Calculated properties

- non-crystalline HfO₂ (OH coverage 6.7 nm⁻²) carrying the Ru(chd)(CO)₂* fragment of Ru(chd)(CO)₃ → Ru(chd)(CO)₂* + CO, reaction Ru(chd)(CO)2* + H2 → RuH(CO)2(chd·H)* (and then RuC8H10O2 leaves to the gas), A = 1.19 nm², P = 10 Pa: transition-state theory on rev-vdW-DF2//r2SCAN+rVV10 (remark: not checked against measurements; a higher saddle may lie on the way; a lower path may exist; an upper limit; one patch of a glass that a learned potential made) log10 of the site-normalized net reaction rate in s⁻¹ at 150 °C, with competing channels neglected -4.4, log10 of the site-normalized net reaction rate in s⁻¹ at 250 °C, with competing channels neglected -2.8, log10 of the site-normalized net reaction rate in s⁻¹ at 350 °C, with competing channels neglected -1.7, log10 of the site-normalized net reaction rate in s⁻¹ at 450 °C, with competing channels neglected -0.9
- amorphous Al2O3 with 7.2 OH per nm², carrying the product of O-H* + Ru(acac)2(CO)2 → O-Ru(acac)(CO)2* + Hacac, H2 adsorbed, 2.22 nm² of surface per supercell: r2SCAN+rVV10 (remark: one patch of a glass that a learned potential made; the slab has a lower form) change in the cell's dipole moment on adsorption (positive if its positive end points outward) 0.58 e Å, zero-point energy correction to the adsorption energy 0.17 eV, ΔS_ads (harmonic, 250 °C, 1 bar) -123 J/(mol K)
- amorphous SiO2 with 4.1 OH per nm², reaction O-H* + MoCl5 → O-MoCl4* + HCl at a full inhibitor layer of octylphosphonic acid (bound by OctPO3H2 + OH* → PC8H18O3* + H2O; 4.1 per nm²), less one molecule per cell,, 1.45 nm² cell: r2SCAN+rVV10 (remark: an unconfirmed saddle; one patch of a glass that a learned potential made; the reference layer relaxed to a lower form; the slab has a lower form) H–Cl distance of the forming or breaking bond in the activated complex 1.46 Å, Mo–O distance of the forming or breaking bond in the activated complex 2.09 Å, O–H distance of the forming or breaking bond in the activated complex 1.29 Å, Mo–Cl distance of the forming or breaking bond in the activated complex 3.10 Å
- hydroxylated wurtzite ZnO(0001), with 5.6 bridging OH per nm², reaction O-[C3H9Si]* + Ru(EtCp)2 → O-Ru(EtCp)* + [C3H9Si]EtCp (Ru(EtCp)2 = bis(ethylcyclopentadienyl)ruthenium) at a full inhibitor layer of (dimethylamino)trimethylsilane (bound by SiMe3(NMe2) + H* → SiC3H9* + C2H7N; 2.8 per nm²), 1.44 nm² cell, gas at 10 Pa: transition-state theory on optB88-vdW//r2SCAN+rVV10 (remark: not checked against measurements; from a constrained structure, not a true saddle; the polar slab has an unscreened field; with estimated vibrations) log10 of the forward rate constant from the adsorbed state (s⁻¹) at 250 °C -42.5
- W (110), bare, Mo(CO)6 adsorbed on a full inhibitor layer of trimethoxy(phenyl)silane (bound by SiPh(OMe)3 → SiC9H13O3* + ½ H2; 1.3 per nm²), 1.48 nm² of surface per supercell: r2SCAN+rVV10 shortest O–W distance between the molecule and the surface (O in the molecule, W in the surface) 2.21 Å, z-position of the precursor Mo relative to the top heavy atom of the undisturbed layer 0.1 Å, Bader charge of the adsorbate -0.33 e
- amorphous TiO2 with 4.1 OH per nm², carrying the product of O-H* + Ru(chd)(CO)3 → O-Ru(CO)3(chd·H)*, H2 adsorbed, 1.46 nm² of surface per supercell: r2SCAN+rVV10 (remark: one patch of a glass that a learned potential made) shortest H–Ti distance between the molecule and the surface (H in the molecule, Ti in the surface) 2.57 Å, Bader charge of the adsorbate 0.01 e
- bare Ru(0001), reaction Ru(tmm)(CO)3 → Ru(tmm)(CO)2* + CO* (Ru(tmm)(CO)3 = tricarbonyl(trimethylenemethane)ruthenium) at a full inhibitor layer of FC6H4NH2 (bound by FC6H4NH2 → C6H5NF* + ½ H2; 2.5 per nm²), 1.57 nm² cell: r2SCAN+rVV10 (remark: not checked against measurements; from a constrained structure, not a true saddle; the inhibitors move aside, over an unknown barrier; the top may be a constrained point on the way into the layer) apparent barrier (transition state vs. separated reactants) 1.17 eV, TS energy on the inhibited surface relative to that on the uninhibited surface, each at its best site 5.11 eV
- TiN (100), bare, reaction GaMe3 → GaMe2* + Me* (GaMe3 = trimethylgallium) at a full inhibitor layer of aniline (bound by aniline → C6H6N* + ½ H2; 4.5 per nm²), A = 1.78 nm², P = 10 Pa: transition-state theory on r2SCAN+rVV10 (remark: not checked against measurements; from a constrained structure, not a true saddle; the product can fall back, so it assumes a further step that takes 1 s; with estimated vibrations) log10 of the site-normalized net reaction rate in s⁻¹ at 150 °C, with competing channels neglected -27.6, log10 of the site-normalized net reaction rate in s⁻¹ at 250 °C, with competing channels neglected -25.2, log10 of the site-normalized net reaction rate in s⁻¹ at 350 °C, with competing channels neglected -23.6
- Cu (111), bare, reaction [C2H2N3]* + Ru(tmm)(CO)3 → [C2H2N3]Ru(tmm)(CO)2* + CO (Ru(tmm)(CO)3 = tricarbonyl(trimethylenemethane)ruthenium) at a full inhibitor layer of 1,2,4-triazole (bound by triazole → C2H2N3* + ½ H2; 5.4 per nm²), less one molecule per cell,, 1.48 nm² of surface per supercell: rev-vdW-DF2//r2SCAN+rVV10 (remark: not checked against measurements; a spectator ligand has slipped on or left its metal; an unconfirmed saddle; its electronic state is in doubt; the top may be a constrained point on the way into the layer) apparent barrier (transition state vs. separated reactants) 1.00 eV, activation energy E_a referenced to the adsorbed state 1.43 eV
- a-Si₃N₄ slab terminated by NH₂ (4.3 nm⁻²) and NH (4.3 nm⁻²), reaction N-H* + Hf(NMe2)4 → N-Hf(NMe2)3* + HNMe2 (Hf(NMe2)4 = tetrakis(dimethylamido)hafnium) at a full inhibitor layer of phenol (bound by phenol → C6H5O* + H*; 1.7 per nm²), A = 1.16 nm², P = 10 Pa: transition-state theory on HSE06-D3(BJ)//r2SCAN+rVV10 (remark: not checked against measurements; its edge-sharing tetrahedra may be unusually reactive; one patch of a glass that a learned potential made; the slab has a lower form; with estimated vibrations) activation energy of the reaction from the adsorbed state, from the local Arrhenius slope at 250 °C 0.81 eV, log10 of the forward rate constant from the adsorbed state (s⁻¹) at 250 °C 2.7, decadic logarithm of the reverse reaction rate constant, k in s⁻¹, at 250 °C 10.8, log10 γ (γ = reaction probability per collision) at 250 °C -5.5
- Pt (111), bare, reaction Ru(EtCp)(NC4H4) → Ru(EtCp)* + NC4H4* (Ru(EtCp)(NC4H4) = (ethylcyclopentadienyl)(pyrrolyl)ruthenium), 1.07 nm² of surface per supercell: optB88-vdW//r2SCAN+rVV10 (remark: not checked against measurements; its electronic state is in doubt) energy of the adsorbed products relative to the separated reactants, with surface annealing -2.44 eV
- bare c-TaN(100) (distorted), reaction BuSH → SBu* + H* (by S-H scission, on the surface's metal atoms; BuSH = butanethiol), 1.54 nm² of surface per supercell: optB88-vdW//r2SCAN+rVV10 (remark: not checked against measurements; a structure isn't fully relaxed; its electronic state is in doubt; the ideal slab's distortion is peculiar to this cell) energy of the adsorbed products relative to the separated reactants, with surface annealing -2.57 eV
- Mo (110), bare, reaction [C5H14NSi]* + Si(OH)(OtBu)3 → OH* + [C5H14NSi]Si(OtBu)3* (Si(OH)(OtBu)3 = tris(tert-butoxy)(hydroxy)silane) at a full inhibitor layer of (dimethylamino)trimethylsilane (bound by SiMe3(NMe2) → SiC5H14N* + ½ H2; 2.0 per nm²), A = 1.54 nm², P = 10 Pa: transition-state theory on r2SCAN+rVV10 (remark: not checked against measurements; from a constrained structure, not a true saddle; the final products' energy is unknown; with estimated vibrations) log10 of the site-normalized net reaction rate in s⁻¹ at 150 °C, with competing channels neglected -39.3, log10 of the site-normalized net reaction rate in s⁻¹ at 250 °C, with competing channels neglected -32.5, log10 of the site-normalized net reaction rate in s⁻¹ at 350 °C, with competing channels neglected -27.8
- NH₂/H-terminated Si(100)-(2×1) (one of each per dimer, all NH₂ on the same side of the dimer row), reaction N-H* + HfCp(NMe2)3 → N-Hf(NMe2)3* + CpH (HfCp(NMe2)3 = (cyclopentadienyl)tris(dimethylamido)hafnium), A = 1.18 nm², P = 10 Pa: transition-state theory on r2SCAN+rVV10 (remark: this method missed its lab check on sticking probabilities; a higher saddle may lie on the way; crowded by its periodic images; with estimated vibrations) log10 of the site-normalized net reaction rate in s⁻¹ at 150 °C, with competing channels neglected -15.1, log10 of the site-normalized net reaction rate in s⁻¹ at 250 °C, with competing channels neglected -13.2, log10 of the site-normalized net reaction rate in s⁻¹ at 350 °C, with competing channels neglected -11.8, log10 of the site-normalized net reaction rate in s⁻¹ at 450 °C, with competing channels neglected -10.9
- Cu2O(100) with 5.6 bridging OH per nm² (a model of copper's native oxide), carrying the product of O-H* + MoO2(acac)2 → O-MoO2(acac)* + Hacac, reaction MoO2(acac)* + H2 → MoHO2* + Hacac, 1.43 nm² cell: rev-vdW-DF2//r2SCAN+rVV10 (remark: not checked against measurements; the precursor's own reaction is doubtful) activation energy E_a referenced to the adsorbed state 1.17 eV, apparent barrier (transition state vs. separated reactants) 1.07 eV, reaction energy to the adsorbed products, relative to the separated reactants 0.62 eV, overall reaction energy, separated reactants to separated products 1.33 eV, desorption energy of the gaseous by-product 0.72 eV
- Si0.5Ge0.5(100)-(2×1), with one H on each dimer atom, reaction Ge-H* + SiCl4 → Ge-SiCl3* + HCl, 1.22 nm² cell, gas at 10 Pa: transition-state theory on HSE06-D3(BJ)//r2SCAN+rVV10 (remark: r2SCAN+rVV10 missed its lab check on sticking probabilities; one random arrangement of the alloy; other bonds change too; with estimated vibrations) log10 of the forward rate constant from the adsorbed state (s⁻¹) at 250 °C -5.4
- TiC (100), bare, reaction HfCp(NMe2)3 → Hf(C5H5)(NMe2)2* + NMe2* (HfCp(NMe2)3 = (cyclopentadienyl)tris(dimethylamido)hafnium), A = 1.21 nm², P = 10 Pa: transition-state theory on optB88-vdW//r2SCAN+rVV10 (remark: r2SCAN+rVV10 missed its lab check on sticking probabilities; a higher saddle may lie on the way; crowded by its periodic images; the saddle covers only part of the step; the saddle may be that of another motion) activation energy of the reaction from the adsorbed state, from the local Arrhenius slope at 250 °C 0.45 eV, log10 of the forward rate constant from the adsorbed state (s⁻¹) at 250 °C 8.4, decadic logarithm of the reverse reaction rate constant, k in s⁻¹, at 250 °C 7.1, log10 of the forward turnover frequency in s⁻¹ at 250 °C, neglecting the reverse reaction 3.4
- amorphous WO₃ surface bearing 4.1 OH groups per square nanometer, a model of the native oxide on W metal, reaction O-H* + Ru(tmm)(CO)3 → O-Ru(CO)3(tmm·H)* (Ru(tmm)(CO)3 = tricarbonyl(trimethylenemethane)ruthenium) at a full inhibitor layer of 3-hexyne (bound by hexyne + H* → C6H11*; 2.7 per nm²), less one molecule per cell,, A = 1.46 nm², P = 10 Pa: transition-state theory on HSE06-D3(BJ)//r2SCAN+rVV10 (remark: not checked against measurements; one patch of a glass that a learned potential made; with estimated vibrations) activation energy of the reaction from the adsorbed state, from the local Arrhenius slope at 250 °C 1.17 eV, log10 of the forward rate constant from the adsorbed state (s⁻¹) at 250 °C 1.7, decadic logarithm of the reverse reaction rate constant, k in s⁻¹, at 250 °C 8.3, log10 of the forward turnover frequency in s⁻¹ at 250 °C, neglecting the reverse reaction -5.6